layer-ordered wurtzite AlN with Sc on 33.3% of cation sites, all in every second (0001) cation layer, Al32Sc16N48 cell at zero stress, uniform ferroelectric switching through the h-BN-like structure
functional: DFT (r2SCAN)
spontaneous polarisation along c, taken as half the switched charge: 115.5 μC/cm²

wurtzite AlN with B on 12.5% of the cation sites, stress-free, one quasi-random Al42B6N48 cell, uniform polarization reversal through the layered hexagonal structure
functional: r2SCAN+rVV10
spontaneous polarisation along c, taken as half the switched charge: 141.5 μC/cm²
mean anion displacement relative to the cations: 1.160 Å
effective charge per anion over the polarisation reversal path: -2.97 e

Al0.75Sc0.25N (wurtzite), Y content 4.17% of cation sites, no applied stress, one quasirandom Al34Sc12Y2N48 supercell, single-domain homogeneous reversal by way of the h-BN-type structure
functional: DFT (LDA)
spontaneous polarisation along c, taken as half the switched charge: 113.1 μC/cm²

wurtzite GaN with Sc on 41.7% of the cation sites, (0001) film at -3% biaxial strain, one quasi-random Ga28Sc20N48 cell, uniform polarization reversal through the layered hexagonal structure
functional: r2SCAN+rVV10
spontaneous polarisation along c, taken as half the switched charge: 127.4 μC/cm²
mean anion displacement relative to the cations: 1.335 Å
effective charge per anion over the polarisation reversal path: -2.89 e

wurtzite Ga0.75Sc0.25N with compensating vacancies on 4.17% of the cation sites and compensating vacancies on 4.17% of the N sites, stress-free, one quasi-random Ga34Sc12N46 cell, uniform polarization reversal through the layered hexagonal structure
functional: DFT (LDA)
remark: includes an atom's hop to another site
spontaneous polarisation along c, taken as half the switched charge: 123.4 μC/cm²

wurtzite Al0.75Sc0.25N with Zn on 18.8% of the cation sites and compensating vacancies on 6.25% of the N sites, stress-free, one quasi-random Al27Sc12Zn9N45 cell, uniform polarization reversal through the layered hexagonal structure
functional: DFT (LDA)
spontaneous polarisation along c, taken as half the switched charge: 98.8 μC/cm²

GaN (wurtzite), Y content 16.7% of cation sites, (0001) layer under equibiaxial strain of +2%, one Ga40Y8N48 special quasi-random cell, domain-wall-free polarity inversion through the h-BN-like layered structure
functional: DFT (r2SCAN)
spontaneous polarisation along c, taken as half the switched charge: 111.3 μC/cm²

AlN (wurtzite), Gd content 33.3% of cation sites, (0001) layer under equibiaxial strain of +1%, one Al32Gd16N48 special quasi-random cell, domain-wall-free polarity inversion through the h-BN-like layered structure
functional: DFT (PBEsol)
spontaneous polarisation along c, taken as half the switched charge: 101.5 μC/cm²

AlN (wurtzite), Y content 41.7% of cation sites, no applied stress, one quasirandom Al28Y20N48 supercell, single-domain homogeneous reversal by way of the h-BN-type structure
functional: DFT (r2SCAN)
spontaneous polarisation along c, taken as half the switched charge: 98.8 μC/cm²

GaN (wurtzite), Y content 8.33% of cation sites, (0001) layer under equibiaxial strain of +1%, one Ga44Y4N48 special quasi-random cell, domain-wall-free polarity inversion through the h-BN-like layered structure
functional: r2SCAN+rVV10
spontaneous polarisation along c, taken as half the switched charge: 123.0 μC/cm²
mean anion displacement relative to the cations: 1.216 Å
effective charge per anion over the polarisation reversal path: -3.01 e

GaN (wurtzite), Sc content 50% of cation sites, no applied stress, one quasirandom Ga24Sc24N48 supercell, single-domain homogeneous reversal by way of the h-BN-type structure
functional: DFT (PBEsol)
spontaneous polarisation along c, taken as half the switched charge: 101.3 μC/cm²

wurtzite Al0.67Sc0.33N with Ga on 16.7% of the cation sites, (0001) film at +1% biaxial strain, one quasi-random Al24Sc16Ga8N48 cell, uniform polarization reversal through the layered hexagonal structure
functional: r2SCAN+rVV10
spontaneous polarisation along c, taken as half the switched charge: 106.0 μC/cm²
mean anion displacement relative to the cations: 1.018 Å
effective charge per anion over the polarisation reversal path: -3.06 e

AlN (wurtzite), Gd content 16.7% of cation sites, (0001) layer under equibiaxial strain of +2%, one Al40Gd8N48 special quasi-random cell, domain-wall-free polarity inversion through the h-BN-like layered structure
functional: DFT (r2SCAN)
spontaneous polarisation along c, taken as half the switched charge: 111.5 μC/cm²

Al0.75Sc0.25N (wurtzite), Ga content 8.33% of cation sites, (0001) layer under equibiaxial strain of -2%, one Al32Sc12Ga4N48 special quasi-random cell, domain-wall-free polarity inversion through the h-BN-like layered structure
functional: DFT (LDA)
spontaneous polarisation along c, taken as half the switched charge: 130.8 μC/cm²

GaN (wurtzite), Y content 33.3% of cation sites, (0001) layer under equibiaxial strain of +3%, one Ga32Y16N48 special quasi-random cell, domain-wall-free polarity inversion through the h-BN-like layered structure
functional: DFT (PBEsol)
spontaneous polarisation along c, taken as half the switched charge: 90.0 μC/cm²

GaN (wurtzite), Gd content 41.7% of cation sites, no applied stress, one quasirandom Ga28Gd20N48 supercell, single-domain homogeneous reversal by way of the h-BN-type structure
functional: r2SCAN+rVV10
spontaneous polarisation along c, taken as half the switched charge: 102.0 μC/cm²
mean anion displacement relative to the cations: 1.187 Å
effective charge per anion over the polarisation reversal path: -3.01 e

GaN (wurtzite), Sc content 25% of cation sites, no applied stress, one quasirandom Ga36Sc12N48 supercell, single-domain homogeneous reversal by way of the h-BN-type structure
functional: DFT (r2SCAN)
spontaneous polarisation along c, taken as half the switched charge: 121.1 μC/cm²

wurtzite AlN in which Mg replaces 2.08% of the cations and O replaces 2.08% of the anions, no applied stress, one quasirandom Al47MgN47O supercell, single-domain homogeneous reversal by way of the h-BN-type structure
functional: r2SCAN+rVV10
spontaneous polarisation along c, taken as half the switched charge: 133.3 μC/cm²
mean anion displacement relative to the cations: 1.174 Å
effective charge per anion over the polarisation reversal path: -2.95 e

AlN (wurtzite), Y content 4.17% of cation sites, no applied stress, one quasirandom Al46Y2N48 supercell, single-domain homogeneous reversal by way of the h-BN-type structure
functional: DFT (r2SCAN)
spontaneous polarisation along c, taken as half the switched charge: 131.3 μC/cm²

ZnO (wurtzite), Mg content 66.7% of cation sites, (0001) layer under equibiaxial strain of -2%, one Mg32Zn16O48 special quasi-random cell, domain-wall-free polarity inversion through the h-BN-like layered structure
functional: DFT (LDA)
spontaneous polarisation along c, taken as half the switched charge: 89.6 μC/cm²

Al0.75Sc0.25N (wurtzite), Y content 8.33% of cation sites, (0001) layer under equibiaxial strain of 0%, one Al32Sc12Y4N48 special quasi-random cell, domain-wall-free polarity inversion through the h-BN-like layered structure
functional: r2SCAN+rVV10
spontaneous polarisation along c, taken as half the switched charge: 108.8 μC/cm²
mean anion displacement relative to the cations: 1.061 Å
effective charge per anion over the polarisation reversal path: -3.01 e

Al0.67Sc0.33N (wurtzite), Ga content 33.3% of cation sites, no applied stress, one quasirandom Sc16Al16Ga16N48 supercell, single-domain homogeneous reversal by way of the h-BN-type structure
functional: DFT (r2SCAN)
spontaneous polarisation along c, taken as half the switched charge: 115.0 μC/cm²

w-Al0.67Sc0.33N with Zn at 6.25% of the metal sites and charge-balancing vacancies at 2.08% of the N sites, no applied stress, one quasirandom Al29Sc16Zn3N47 supercell, single-domain homogeneous reversal by way of the h-BN-type structure
functional: DFT (LDA)
spontaneous polarisation along c, taken as half the switched charge: 104.5 μC/cm²

Al0.83Sc0.17N (wurtzite), Y content 8.33% of cation sites, no applied stress, one quasirandom Al36Sc8Y4N48 supercell, single-domain homogeneous reversal by way of the h-BN-type structure
functional: DFT (r2SCAN)
spontaneous polarisation along c, taken as half the switched charge: 115.1 μC/cm²

GaN (wurtzite), Sc content 33.3% of cation sites, (0001) layer under equibiaxial strain of -2%, one Ga32Sc16N48 special quasi-random cell, domain-wall-free polarity inversion through the h-BN-like layered structure
functional: DFT (PBEsol)
spontaneous polarisation along c, taken as half the switched charge: 126.9 μC/cm²

AlN (wurtzite), Ga content 50% of cation sites, no applied stress, one quasirandom Al24Ga24N48 supercell, single-domain homogeneous reversal by way of the h-BN-type structure
functional: r2SCAN+rVV10
spontaneous polarisation along c, taken as half the switched charge: 135.5 μC/cm²
mean anion displacement relative to the cations: 1.235 Å
effective charge per anion over the polarisation reversal path: -2.97 e

wurtzite-type ZnO, biaxially strained (+2%) (0001) film, coherent polarization reversal through the layered hexagonal phase
functional: r2SCAN+rVV10
spontaneous polarisation along c, taken as half the switched charge: 76.7 μC/cm²
mean anion displacement relative to the cations: 1.109 Å
effective charge per anion over the polarisation reversal path: -2.05 e

GaN (wurtzite), Sc content 16.7% of cation sites, (0001) layer under equibiaxial strain of -2%, one Ga40Sc8N48 special quasi-random cell, domain-wall-free polarity inversion through the h-BN-like layered structure
functional: DFT (r2SCAN)
spontaneous polarisation along c, taken as half the switched charge: 134.4 μC/cm²

wurtzite AlN alloyed with B at 8.33% of cation sites, with B filling contiguous (0001) planes in turn, Al44B4N48 cell at zero stress, uniform ferroelectric switching through the h-BN-like structure
functional: r2SCAN+rVV10
spontaneous polarisation along c, taken as half the switched charge: 139.6 μC/cm²
mean anion displacement relative to the cations: 1.174 Å
effective charge per anion over the polarisation reversal path: -2.97 e

ZnO (wurtzite), Mg content 50% of cation sites, (0001) layer under equibiaxial strain of -2%, one Zn24Mg24O48 special quasi-random cell, domain-wall-free polarity inversion through the h-BN-like layered structure
functional: DFT (r2SCAN)
spontaneous polarisation along c, taken as half the switched charge: 89.4 μC/cm²

wurtzite-type AlN, biaxially strained (+2%) (0001) film, coherent polarization reversal through the layered hexagonal phase
functional: DFT (r2SCAN)
spontaneous polarisation along c, taken as half the switched charge: 125.4 μC/cm²

AlN (wurtzite), Gd content 41.7% of cation sites, no applied stress, one quasirandom Al28Gd20N48 supercell, single-domain homogeneous reversal by way of the h-BN-type structure
functional: r2SCAN+rVV10
spontaneous polarisation along c, taken as half the switched charge: 102.2 μC/cm²
mean anion displacement relative to the cations: 1.144 Å
effective charge per anion over the polarisation reversal path: -2.99 e